Computed values

crystal  symmetry  functional  remark  result
NiSrF₆  No. 166  r2SCAN+U  -  gap slope with pressure -8.0 meV/GPa; calculated gap slope with log volume 0.53 eV; calculated least direct gap slope with log volume 0.53 eV; hydrostatic bulk modulus 65.7 GPa
Au₂BaO₄  No. 88  r2SCAN  -  gap slope with pressure 13.4 meV/GPa; calculated gap slope with log volume -1.32 eV; calculated least direct gap slope with log volume -1.90 eV; hydrostatic bulk modulus 98.2 GPa
Fe₅Sr₆O₁₅  No. 1  r2SCAN+U  -  gap slope with pressure 3.2 meV/GPa; calculated gap slope with log volume -0.31 eV; calculated least direct gap slope with log volume -0.11 eV; log moment slope with log volume 0.22; hydrostatic bulk modulus 95.8 GPa
Mo₂BaF₈  No. 71  r2SCAN+U  -  gap slope with pressure 20.2 meV/GPa; calculated gap slope with log volume -1.01 eV; calculated least direct gap slope with log volume -1.01 eV; log moment slope with log volume 0.04; hydrostatic bulk modulus 50.0 GPa
V₄OF₁₁  No. 1  r2SCAN+U  -  gap slope with pressure -15.6 meV/GPa; calculated gap slope with log volume 0.40 eV; log moment slope with log volume 0.03; hydrostatic bulk modulus 25.4 GPa
Zn₄TeSe₂S  No. 121  r2SCAN  -  gap slope with pressure 65.6 meV/GPa; calculated gap slope with log volume -4.17 eV; calculated least direct gap slope with log volume -4.17 eV; hydrostatic bulk modulus 63.5 GPa
SmKF₄  No. 62  r2SCAN  4f levels left out  gap slope with pressure 104 meV/GPa; calculated gap slope with log volume -7.04 eV; calculated least direct gap slope with log volume -6.67 eV; hydrostatic bulk modulus 67.8 GPa
C10H13ClO2  P21  r2SCAN+rVV10  -  gap slope with pressure -68.0 meV/GPa; calculated gap slope with log volume 0.83 eV; calculated least direct gap slope with log volume 0.84 eV; hydrostatic bulk modulus 12.3 GPa
Cs2RbPaSe4  P2/m  r2SCAN+rVV10  -  gap slope with pressure 22.2 meV/GPa; calculated gap slope with log volume -0.58 eV; calculated least direct gap slope with log volume -0.43 eV; hydrostatic bulk modulus 26.1 GPa
Zr₂Y₂O₅Se₂  No. 139  r2SCAN  -  gap slope with pressure -9.6 meV/GPa; calculated gap slope with log volume 1.17 eV; calculated least direct gap slope with log volume 1.17 eV; hydrostatic bulk modulus 121 GPa
C10H22O4SeSn2  P-1  r2SCAN+rVV10  -  gap slope with pressure -16.0 meV/GPa; calculated gap slope with log volume 0.19 eV; calculated least direct gap slope with log volume 0.17 eV; hydrostatic bulk modulus 11.8 GPa
Rb2O2  Immm  r2SCAN  -  gap slope with pressure 80.7 meV/GPa; calculated gap slope with log volume -2.38 eV; calculated least direct gap slope with log volume -2.70 eV; hydrostatic bulk modulus 29.4 GPa
NASICON-type Ti₄SnP₆O₂₄  -  r2SCAN  -  gap slope with pressure -13.7 meV/GPa; calculated gap slope with log volume 0.89 eV; calculated least direct gap slope with log volume 0.97 eV; hydrostatic bulk modulus 65.2 GPa
alpha-Ti₄Bi₂O₁₁  -  r2SCAN  -  gap slope with pressure -1.8 meV/GPa; calculated gap slope with log volume 0.22 eV; calculated least direct gap slope with log volume -1.13 eV; hydrostatic bulk modulus 123 GPa
GaVO3  Cmcm  r2SCAN+U  -  gap slope with pressure 3.1 meV/GPa; calculated gap slope with log volume -0.64 eV; calculated least direct gap slope with log volume -1.49 eV; log moment slope with log volume 0.31; hydrostatic bulk modulus 205 GPa
InAlCl4  Pnma  r2SCAN+rVV10  -  gap slope with pressure -86.2 meV/GPa; calculated gap slope with log volume 1.30 eV; calculated least direct gap slope with log volume 1.45 eV; hydrostatic bulk modulus 15.1 GPa
Mg2ZnN2  C2/m  r2SCAN  -  gap slope with pressure 19.3 meV/GPa; calculated gap slope with log volume -1.80 eV; calculated least direct gap slope with log volume -1.46 eV; hydrostatic bulk modulus 93.4 GPa
CrV2(PO4)3  C2/c  r2SCAN+U  -  gap slope with pressure 36.0 meV/GPa; calculated gap slope with log volume -5.72 eV; calculated least direct gap slope with log volume -5.86 eV; log moment slope with log volume 0.30; hydrostatic bulk modulus 159 GPa
Ti₃Mn₅Ca₅Sr₃O₂₄  No. 1  r2SCAN+U  -  gap slope with pressure 23.5 meV/GPa; calculated gap slope with log volume -4.41 eV; calculated least direct gap slope with log volume -4.41 eV; log moment slope with log volume 0.54; hydrostatic bulk modulus 188 GPa
CrSmO₄  No. 98  r2SCAN+U  4f levels left out; 4f moments left out  gap slope with pressure 2.6 meV/GPa; calculated gap slope with log volume -0.33 eV; calculated least direct gap slope with log volume 0.24 eV; log moment slope with log volume 0.36; hydrostatic bulk modulus 130 GPa
Sn₂CoO₅  No. 63  r2SCAN+U  -  gap slope with pressure 20.8 meV/GPa; calculated gap slope with log volume -3.35 eV; calculated least direct gap slope with log volume -3.87 eV; log moment slope with log volume 0.03; hydrostatic bulk modulus 162 GPa
YCe₂Tl₃Se₆  No. 12  r2SCAN+rVV10  -  gap slope with pressure -20.4 meV/GPa; calculated gap slope with log volume 0.87 eV; calculated least direct gap slope with log volume 0.89 eV; hydrostatic bulk modulus 42.8 GPa
Na4Li5(BO3)3  C2/c  r2SCAN  -  gap slope with pressure 87.6 meV/GPa; calculated gap slope with log volume -5.99 eV; calculated least direct gap slope with log volume -6.00 eV; hydrostatic bulk modulus 68.4 GPa
cubic BiRb₃  -  r2SCAN+rVV10  -  gap slope with pressure 201 meV/GPa; calculated gap slope with log volume -2.52 eV; calculated least direct gap slope with log volume -3.43 eV; hydrostatic bulk modulus 12.5 GPa